First-principles data

compound  case  functional  remark  result
the aqueous cleavage of the Si-H bond of Si(OH)F2-H by F⁻  3 further explicit waters, etchant at 1 mol/L, an alternative to the lowest path found, associative path  LC-ωPBE-D3(BJ)/SMD//B3LYP-D4  this method missed its lab check  ΔG‡(25 °C, largest rise from reactants or any earlier minimum) 95.6 kJ mol⁻¹
NH₂/NH-terminated amorphous Si₃N₄ (4.3 NH₂/nm², 4.3 NH/nm²)  reaction N-H* + Ru(EtCp)(NC4H4) → N-Ru(EtCp)* + pyrrole (Ru(EtCp)(NC4H4) = (ethylcyclopentadienyl)(pyrrolyl)ruthenium) at a full inhibitor layer of acetic acid (bound by AcOH + NH2* → C2H3O2* + NH3; 4.3 per nm²), less one molecule per cell,, 1.16 nm² cell  optB88-vdW//r2SCAN+rVV10  not checked against measurements; its edge-sharing tetrahedra may be unusually reactive; one patch of a glass that a learned potential made; the slab has a lower form  energy of the transition state with respect to the separated reactants 0.80 eV; activation barrier from the adsorbed state 2.04 eV; transition-state energy difference between the inhibited and uninhibited surfaces (inhibited − uninhibited, each at its best site) 0.75 eV; final-state energy with products adsorbed, relative to reactants at infinite separation 0.69 eV; reaction energy to the fully separated products, referenced to the separated reactants 1.81 eV